{"compound": "CaAg2F8", "space_group": "P4/mcc, No. 124", "method": "r2SCAN", "field gradient Vzz (F) [×10²¹ V/m²]": 21.0, "field gradient's asymmetry (F)": 0.08}
{"compound": "K2Al2O3F2", "space_group": "C2/m, No. 12", "method": "r2SCAN", "shear modulus [GPa]": 23.9, "Young's modulus [GPa]": 61.0, "Poisson ratio": 0.28, "density [g/cm³]": 2.60, "hydrostatic bulk modulus [GPa]": 45.2, "universal anisotropy index": 1.1}